DFT results

Crystal, Symmetry, Method, Atomic volume [A^3/atom]
WPd₇₂Si₂₃, P1, DFT (r2SCAN), 15